crystal & symmetry & case & theory & lattice strain perpendicular to the (0001) planes [%] \\
\hline
Ni1 O6 S1 Sr1 & No. 149 & biaxially strained by -0.5% in the (0001) plane & HSE & 0.362 \\
C2 Cr3 N3 Ta2 & No. 156 & biaxially strained by -0.75% in the (0001) plane & r²SCAN & 0.315 \\